compound  symmetry  theory  result
NaSbSSe  R3m  DFT (PBEsol)  bulk modulus B0 42 GPa
YAgNiB2C  I-4m2  SevenNet-l3i5 (machine-learned potential)  average volume per atom 12 Å3/atom